First-principles data

r²SCAN with HSE06 band edges predicts that aluminum replacing hafnium in baddeleyite-type HfO2 (under the most favorable growth conditions for the defect) has a defect formation energy ΔHD,q (q = +1, EF = EV) of 1.77 eV, a defect formation energy ΔHD,q (q = 0, EF = EV) of 2.60 eV and a defect formation energy ΔHD,q (q = -1, EF = EV) of 3.77 eV.
r²SCAN+rVV10 predicts that 189Os Mössbauer spectroscopy of Rb2OsO3 [P6_3/m] has an eQV_zz(Os) of 5.17 mm/s, a principal component of the electric field gradient at the osmium site of 7.26 ×10²¹ V/m² and an EFG asymmetry (Os) of 0.00.
r²SCAN+rVV10 and r²SCAN predicts that BaLaAgTe2Se [Cmcm] has a polaron effective mass mp* (holes) of 0.79 m_0.
r²SCAN+rVV10 with HSE06 band edges gives Bi2O2Te (112) with a B2O3 (01-11) overlayer (remark: this method missed its lab check) a conduction band offset of B2O3 with respect to Bi2O2Te of 3.36 eV.
r²SCAN with HSE06 band edges predicts that chromium replacing hafnium in HfZr3O8 [I-42m] has an ε(2+/+) − Ev of 1.94 eV, an Ec − ε(2+/+) of 3.89 eV, an ε(+/0) − Ev of 2.05 eV, an Ec − ε(+/0) of 3.78 eV, an ε(0/-) − Ev of 2.65 eV and an Ec − ε(0/-) of 3.18 eV.
r²SCAN+SOC predicts that MnCoCuGe2 [Pmma] has a Mn orbital magnetic moment (spin quantization axis along b) of 0.020 μ_B and an orbital magnetic moment of manganese with spins along the a axis of 0.013 μ_B.
DFT-r2SCAN predicts that Y3Ir2Ge4 [C2/m] has a principal component of the electric field gradient at the iridium site of 22.3 ×10²¹ V/m², an EFG asymmetry (Ir) of 0.46, an abs(CQ) for Ir of 440 MHz and a highest-frequency Ir NQR line of 228 MHz.
DFT-r2SCAN gives Sc5Co2IrIn2 [P4/mbm] an abs(CQ) for Ir of 247 MHz and a highest-frequency Ir NQR line of 124 MHz.
DFT-r2SCAN predicts that 197Au Mössbauer spectroscopy of MgAu2Ge [P2_1/m] has a Mössbauer quadrupole splitting of gold of 1.85 mm/s, a principal component of the electric field gradient at the gold site of 17.1 ×10²¹ V/m² and an EFG asymmetry (Au) of 0.35.
DFT-r2SCAN gives Ba3AlSn2O9 [P-3m1] a magnetic Curie temperature of 79 K.
DFT-r2SCAN gives Y3Pd8Au [R3m] a principal component of the electric field gradient at the gold site of -2.28 ×10²¹ V/m², an EFG asymmetry (Au) of 0.00, an abs(CQ) for Au of 30.2 MHz and a highest-frequency Au NQR line of 15.1 MHz.
r²SCAN+SOC predicts that Cu6FeTiSe8 [P-42m] has a μ_orb of Fe (spins ∥ c) of 0.072 μ_B and an orbital magnetic moment of iron with spins along the a axis of 0.070 μ_B.
DFT-r2SCAN predicts that rock salt TaC has a CIELAB a* of -1.
r²SCAN+SOC gives Mn7AuN2 [P4/mmm] a magnetocrystalline anisotropy coefficient of -0.080 MJ/m³ and a magneto-crystalline anisotropy energy E_MCA of -0.0091 meV per magnetic atom.
r²SCAN+rVV10 gives C30H32N2O2S2Si2 [P-1] a mean atoms-in-molecules (AIM) charge on H of 0.02 e.
DFT-r2SCAN predicts that 197Au Mössbauer spectroscopy of AgAuSe [C2/m] has a Mössbauer quadrupole splitting of gold of -3.81 mm/s, a principal component of the electric field gradient at the gold site of -35.7 ×10²¹ V/m² and an EFG asymmetry (Au) of 0.19.